DFT results

| Compound | Symmetry | Method | Result | measured |
|---|---|---|---|---|
| RbCo2Sb2 | I4/mmm, No. 139 | r2SCAN | largest atomic moment 1.61 μB; magnetisation 0.00 T; size of the spin polarisation at Fermi level 0.00 % | - |
| rocksalt ZrN | Fm-3m, No. 225 | r2SCAN | formation energy -1.94 eV/atom | formation enthalpy -87 kcal/mol, or -1.89 eV/atom (298 K) |